Simulation summary

We ran r2SCAN meta-GGA on ZnRu₆Si₅ (#71) and found that its interband ε2 at 0.5 eV is 30, its interband ε2 at 0.75 eV is 9.2, its interband ε2 at 1 eV is 4.3, its interband ε2 at 1.25 eV is 2.6, its interband ε2 at 1.5 eV is 3.2 and its interband ε2 at 2 eV is 7.2.
When ZnGaAlTe2Se2 (P1) is calculated with r2SCAN+rVV10, the distance to the convex hull is 45 meV atom⁻¹, the energy of cohesion is 3.36 eV atom⁻¹, the calculated density is 5.05 g cm⁻³ and the ΔHf (incl. SOC) is -0.661 eV atom⁻¹.
We ran r2SCAN+rVV10 on TiAgRbCl₆ (#149) and found that its electron effective mass for density of states calculations is 5.6 mₑ, its effective density of states in the conduction band at room temperature is 3.4e+20 cm^-3, its CB1–CB2 separation is 0.09 eV, its mh* is 10 mₑ, its mh* (DOS) is 12 mₑ and its valence-band effective DOS at room temperature is 9.8e+20 cm^-3.
When PtBaLi₂Cl₈ (#2) is calculated with r2SCAN+rVV10, the average Li Bader charge is 0.91 e, the average Ba Bader charge is 1.67 e, the average Pt Bader charge is 1.06 e and the average Cl Bader charge is -0.57 e.